First-principles data

Task: estimate the vdW-DF3-opt2 result for trigonal La₂SSeH₂ [P3̄m1].
Answer: θ_D^el 380.8 K

Task: estimate the DFT (PBEsol) result for tetragonal ZnCd₂Mg₂Te₅ [I4̄m2].
Answer: θ_D^el 176.6 K

Task: estimate the PET-OMAD-S (machine-learned potential) result for Nb6SnIr [Pm-3].
Answer: θ_D^el 336.8 K

Task: estimate the DFT (PBEsol) result for rhombohedral Al₃ScInN₅ [R3m].
Answer: θ_D^el 569.5 K

Task: estimate the hybrid DFT (HSE06) result for hexagonal CdCuLu [P6₃/mmc].
Answer: θ_D^el 179.0 K

Task: estimate the DFT (PBEsol) result for Ba4Hg2BiAsSb2 [Pm].
Answer: θ_D^el 136.8 K

Task: estimate the DFT (PBEsol) result for rhombohedral Zn₃BeSTe₃ [R3m].
Answer: θ_D^el 267.8 K

Q: What does DFT (PBEsol) give for cubic GaAgCa₂ [Fm3̄m]?
A: The θ_D^el is 258.4 K.

Task: estimate the DFT (r2SCAN) result for PtInSn [F-43m].
Answer: θ_D^el 211.6 K

Task: estimate the DFT (PBEsol) result for tetragonal ReK₂RbO₄ [I4̄].
Answer: θ_D^el 223.4 K

Task: estimate the DFT (PBEsol) result for orthorhombic Zr₃TaC₂N₂ [Cmmm].
Answer: θ_D^el 661.0 K

Q: What does DFT-LDA give for L12 PdNi₃ [Pm3̄m]?
A: The θ_D^el is 460.4 K.